Computed values

| Compound | Symmetry | System | Theory | Remark | Result |
|---|---|---|---|---|---|
| Mg2 O7 Zn5 | #71 | - | SevenNet-l3i5 (machine-learned potential) | - | bulk modulus B0 166 GPa |
| B27 titanium monosilicide(110) surface | - | slab thickness = 7.9 Å | r2SCAN | - | surface energy 1.91 J m-2 |
| Cr2 Si2 Yb1(100) surface | #139 | slab thickness = 7.4 Å | r2SCAN | 4f levels left out | calculated band gap 0.00 eV |
| Hf1 Pb1 Se4 Tl2 | #15 | Hf_{i}[0], periodic cell with 32 atoms | r2SCAN | - | maximum change in position of a host atom 1.474 Å |
| Ag2 Cr2 Mn1 S6(110) surface | #12 | slab thickness = 10.1 Å | LDA+U | - | net magnetic moment μ 0.82 μ_B/atom |
| Sn3GeSi12 | Cm | In substituting for Sn (next to 3 Si and 1 Sn), 1 in 9 | r2SCAN+SOC | doubtful: it includes the strain energy of another functional's geometry | ΔE_sub 0.14 eV |
| In2 Mn1 Zr6 | #189 | V_{Zr}[0] (14-fold site), periodic cell with 27 atoms | r2SCAN+rVV10 | - | electronic DOS in a window of about ±0.4 eV centered on the Fermi energy 0.950 states/eV per atom |
| InGaS3 | P61 | Ru substituting for In, 1 in 6 | TASK | doubtful: the moment doesn't fit the electron count, so bands are partly filled on this k-mesh | total magnetic moment per cell 0.876 μB; maximum spin magnetic moment on a single atom 0.588 μB |
| zinc-blende SiGe | #216 | Rh_{Si}, substitution level 1/16 | PBEsol | - | ΔE_sub 0.88 eV |
| Mo3 N4 Nb1 | #156 | C_{N} (site 4 of 8), 12.5% C-doped | AM05 | - | electronic DOS in a window of about ±0.4 eV centered on the Fermi energy 0.419 states/eV per atom |
| Ga1 In3 S3 Se3 | #146 | V_{S}[0], supercell size: 40 atoms, reference: pure elements | HSE06 | doubtful: it includes the strain energy of another functional's geometry | energy of formation 1.94 eV |
| Pt3Bi4Te2 | P31m | - | PET-OMat-S (machine-learned potential) | - | mean atomic volume 27.6 Å³/atom |
| Au5 Ba4 Sr1 | #123 | Cd_{Au} (site 1 of 3), 10% Cd-doped | r2SCAN | - | electronic DOS in a window of about ±0.4 eV centered on the Fermi energy 0.732 states/eV per atom |
| Ag1 Cu2 Ni1(11-20) surface | #166 | slab thickness = 3.9 Å | LDA | - | workfunction 4.50 eV |
| Au1 Cu7 Sn8 | #164 | V_{Sn}[0] (site 2 of 4), supercell size: 48 atoms, reference: pure elements | r2SCAN | - | energy of formation 1.49 eV |
| Ga3 N2 P1(11-20) surface | #156 | slab thickness = 8.5 Å | LDA | - | ionisation energy 5.14 eV |
| Fe2 Mn2 Ni3 Pd1 | #123 | - | PBEsol+DMFT | - | largest screened d-shell local moment in the paramagnetic phase 3.361 μB; largest instantaneous d-shell magnetic moment 3.551 μB |
| B2 Mg1 N6 Zn5 | #139 | - | LDA | doubtful: it includes the strain energy of another functional's geometry | energy of mixing ΔE_mix (reference states: Mg3BN3 and Zn3BN3, both in space group P4/mmm) -17.99 meV per atom |
| UPdSb2 | P4/nmm | Ga substituting for Sb (4-fold site), 1 in 16 | PBEsol | - | cell parameter a 4.306 Å; cell parameter along the c axis 9.368 Å; doped-site bond distance d_avg, averaged over the 4 nearest neighbours 2.602 Å; relative change in volume per atom -0.587 % |
| Mo6 Nb1 | #166 | - | PBEsol | - | mean atomic volume 15.6 Å³/atom |
| As2 Ir1 La1 Pd1 | #129 | Pb_{As} (5-fold site), substitution level 1/16 | optB88-vdW | doubtful: the differences between the cells may be largely numerical noise or rounding | electronic DOS in a window of about ±0.4 eV centered on the Fermi energy 0.440 states/eV per atom |
| As5 Au1 Sr8 | #82 | V_{As}[0] (site 2 of 2), periodic cell with 28 atoms | HSE06 | - | calculated largest energy gap near the Fermi level 0.707 eV; calculated occupied-unoccupied gap 0.224 eV; total magnetic moment per cell 1 μB; maximum spin magnetic moment on a single atom 0.100 μB |
| Ga3 La1 | #12 | Al_{Ga} (site 3 of 3), substitution level 1/24 | HSE06 | doubtful: it includes the strain energy of another functional's geometry | ΔE_sub 0.17 eV |
| Ni4Cu3Al | I4/mmm | (100) surface, 9.0 Å film | N12 | - | workfunction 4.43 eV |